First-principles data

| formula | theory | result |
|---|---|---|
| Cu Σ5(210) GB model 2 with C_i at site 1, O_i at sites 2 and 3, and C_Cu at the loose site | PET-MAD (a learned potential) | E$_{seg}$ per defect -0.995 eV; grain boundary excess energy -1.17 J m-2; excess volume per unit grain boundary area 1.41 Å |
| Ru (10$\bar{1}$4) GB structure 2 with C_i at site 2 and C_Ru at the loose site | r2SCAN (our DFT code, on a learned potential's structure) | area-specific resistance 0.782 fΩ m² |
| Σ5(310) CSL boundary in Mo decorated with S at interstice no. 1 | LDA (Quantum ESPRESSO, on a learned potential's structure) | E$_{seg}$ per defect -2.55 eV |
| chemisorbed oxygen on W(110) dosed at 350 K with 100 L of O$_{2}$ | r2SCAN (VASP, hop ceiling: 10) | chemisorption energy of the last oxygen atoms added -3.91 eV; average adsorption energy per O atom -4.10 eV |
| sample 13 of Si$_{0.5}$Ge$_{0.5}$ contacted by amorphous Ti$_{0.50}$(Si,Ge)0.50 with the Si atom at site 2 of plane 3 (adjacent to 1 Ge and 3 Si) replaced by Ga | r2SCAN meta-GGA | volume expansion caused by the dopant -0.635 Å^3; E$_{res}$ after dopant removal 0.00016 eV; size of the volume change retained after the dopant is taken out 0.039 Å^3 |
| S hopping along Ge(for Si⁰)-Si²⁺-O at a Si(111)/SiO2 interface, model C (entry 45: Si-Si 2.42 Å, Si-O-Si 139°) | r2SCAN (VASP, relaxed) | defect formation energy relative to the atom in c-Si -2.51 eV; energy change ΔE of the diffusion jump 2.50 eV; migration energy barrier 3.54 eV |
| chemisorbed oxygen on Zr(0001) dosed at 600 K with 1 L of O$_{2}$ | the mean of r2SCAN and BEEF-vdW | chemisorption energy of the last oxygen atoms added -6.04 eV; average adsorption energy per O atom -6.04 eV |
| oxygen on a monolayer of Hf on Zr on Hf(0001) at +2% strain | PET-MAD (a learned potential) | O adsorption energy at 1/4 ML coverage -7.45 eV; O adsorption energy (θ = 1/4 → 1/2 ML) -7.00 eV; O adsorption energy (θ = 1/2 → 1 ML) -6.54 eV; wavenumber of the perpendicular mode of adsorbed O at 1/4 ML 450 1/cm |